Computed values

We ran r2SCAN+rVV10//rev-vdW-DF2 on the reaction N(CH3)2* + CH3OH* → HN(CH3)2* + CH3O* on Mo(111) (remark: not checked against measurements) and found that its reaction energy (each species adsorbed separately) is -0.49 eV.

We ran rev-vdW-DF2 on the reaction Ru(PhEt)(chd)* → Ru(cyclo[C(CHCH3)CHCHCHCHCH])(chd)* + H* on Ru(0001) (PhEt: ethylbenzene, chd: 1,3-cyclohexadiene) (remark: this method puts whole depositions too far uphill) and found that its reaction energy (each species adsorbed separately) is -2.66 eV.

We ran HSE06-D3(BJ)//r2SCAN+rVV10 on the reaction OH* + BuSH → SBu* + H2O (BuSH = butanethiol) on α-cristobalite SiO2(101) with 4.9 single silanols per nm² (1.63 nm² cell) (remark: not checked against measurements) and found that its reaction energy (from the separated reactants to the separated products) is 0.12 eV.

We ran r2SCAN+rVV10//rev-vdW-DF2 on the surface reaction Al(C2H5)2Cl_ads → Al(C2H5)2_ads + Cl_ads on Al3Sc(111), Al/Sc termination (remark: this method puts whole depositions too far uphill) and found that its reaction energy (each species adsorbed separately) is -0.11 eV.